DFT results

According to DFT-PBE, the (110) surface of Ti2CN in P4/mmm (8.5 Å film) (remark: doubtful: it includes the strain energy of another functional's geometry) has a surface energy σ of 1.32 J m⁻².
According to LAK, the (001) α-cristobalite germania surface (9.0 Å slab) (remark: doubtful: it includes the strain energy of another functional's geometry) has a surface energy σ of 1.75 J m⁻².
At the DFT-PBEsol level, the (001) FeMoSi$_2$ surface in P2$_1$, #4 (4.7 Å slab) shows a surface energy σ of 2.63 J m⁻².
At the WC level, the (010) RhPtO$_4$ surface in Cmmm, #65 (12.8 Å slab) (remark: doubtful: it includes the strain energy of another functional's geometry) shows a surface energy σ of 1.06 J m⁻².
According to PBE+D3, the (001) zinc antimonate surface in P4$_2$/mnm, #136 (18.7 Å slab) (remark: doubtful: it includes the strain energy of another functional's geometry) has a surface energy σ of 1.96 J m⁻².
At the CHGNet 0.3.0 (machine-learned potential) level, the (10-10) 1T-palladium ditelluride surface (17.6 Å slab) shows a surface energy σ of 0.16 J m⁻².
According to MACE-MPA-0 (machine-learned potential), the (11-20) surface of NiAl in R-3m (5.5 Å film) has a surface energy σ of 1.59 J m⁻².
At the DFT-PBEsol level, the (11-20) h-magnesia surface (8.8 Å slab) (remark: doubtful: it includes the strain energy of another functional's geometry) shows a surface energy σ of 1.25 J m⁻². When MgO (Fm-3m) is measured, the surface energy is 1.2 J/m² (experimental).
According to DFT-PBEsol, the (110) surface of TaWMo2 in Fm-3m (9.0 Å film) has a surface energy σ of 3.20 J m⁻².
At the PET-OMat-S (machine-learned potential) level, the (001) NiIrGe surface in P4/nmm, #129 (18.3 Å slab) shows a surface energy σ of 1.56 J m⁻².
According to PBE+D3(BJ), the (11-20) cesium hexafluorobismuthate surface in R-3, #148 (12.4 Å slab) (remark: doubtful: it includes the strain energy of another functional's geometry) has a surface energy σ of 0.17 J m⁻².
According to MACE-MPA-0 (machine-learned potential), the (001) titania-B surface (12.5 Å slab) has a surface energy σ of 0.35 J m⁻². When TiO2 (rutile, P42/mnm) is measured, the mean surface energy is 2.2 J/m² (calorimetry).
At the SevenNet-0+D3(BJ) (machine-learned potential) level, the (100) CsRbGa$_2$S$_4$ surface in C2, #5 (17.7 Å slab) shows a surface energy σ of 0.30 J m⁻².
According to PET-OMat-S (machine-learned potential), the (10-10) surface of hexagonal FeGe in P6/mmm (11.3 Å film) has a surface energy σ of 1.25 J m⁻².
At the DFT (LDA) level, the (11-20) surface of LiPt in P-6m2 (5.5 Å film) shows a surface energy σ of 2.02 J m⁻².
At the PET-OMat-S (machine-learned potential) level, the (100) surface of TiVO4 in Pmn21 (5.6 Å film) shows a surface energy σ of 0.30 J m⁻².
According to PET-OMat-S (machine-learned potential), the (001) Co$_2$GeSi surface in P2$_1$, #4 (9.1 Å slab) has a surface energy σ of 1.73 J m⁻².
At the DFT-PBE level, the (100) LaPd$_2$Ge$_2$ surface in I4/mmm, #139 (8.7 Å slab) (remark: doubtful: it includes the strain energy of another functional's geometry) shows a surface energy σ of 1.10 J m⁻².
According to CHGNet 0.3.0 (machine-learned potential), the (100) rutile-type cobalt fluoride surface (11.5 Å slab) has a surface energy σ of 0.39 J m⁻².
According to PET-OMat-S (machine-learned potential), the (311) antifluorite magnesium germanide surface in Fm-3m, #225 (17.3 Å slab) has a surface energy σ of 1.03 J m⁻².
According to DFT-PBE, the (110) CsKMnH$_6$ surface in F-43m, #216 (6.0 Å slab) (remark: doubtful: it includes the strain energy of another functional's geometry) has a surface energy σ of 0.14 J m⁻².
At the PET-OMat-S (machine-learned potential) level, the (110) RuPtAuCu surface in Pmm2, #25 (4.5 Å slab) shows a surface energy σ of 1.34 J m⁻².
According to PET-OMat-S (machine-learned potential), the (010) ZrTiSi$_4$ surface in Amm2, #38 (7.2 Å slab) has a surface energy σ of 1.81 J m⁻².
According to DFT-PBE, the (11-20) AlBN$_2$ surface in R3m, #160 (8.5 Å slab) (remark: doubtful: it includes the strain energy of another functional's geometry) has a surface energy σ of 1.08 J m⁻².
At the DFT-PBE level, the (100) surface of orthorhombic MnP in Pnma (7.8 Å film) shows a surface energy σ of 2.42 J m⁻².
According to DFT-PBEsol, the (11-20) HgMg$_3$S$_2$Te$_2$ surface in P3m1, #156 (4.3 Å slab) has a surface energy σ of 0.28 J m⁻².
At the PET-MAD-S 1.6 (machine-learned potential) level, the (110) surface of TiTaRu2 in P4/mmm (8.8 Å film) shows a surface energy σ of 2.47 J m⁻².
At the DFT (r2SCAN) level, the (100) ThCu$_2$Ge$_2$ surface in I4/mmm, #139 (8.3 Å slab) (remark: doubtful: it includes the strain energy of another functional's geometry) shows a surface energy σ of 1.53 J m⁻².
According to PET-MAD-S 1.6 (machine-learned potential), the (0001) surface of α-quartz SiO2 in P3221 (18.4 Å film) has a surface energy σ of 2.53 J m⁻². In experiments on SiO2 (quartz, P3121), the mean surface energy is 0.78 J/m² (powder).
At the BLYP level, the (010) auric oxide surface in Fdd2, #43 (12.8 Å slab) (remark: doubtful: it includes the strain energy of another functional's geometry) shows a surface energy σ of 1.01 J m⁻².
At the DFT-PBEsol level, the (100) Y$_2$Sc$_2$InN$_5$ surface in C2/m, #12 (14.3 Å slab) shows a surface energy σ of 3.06 J m⁻².
At the DFT-PBEsol level, the (001) tetragonal cuprous sulfide surface (7.8 Å slab) shows a surface energy σ of 0.63 J m⁻².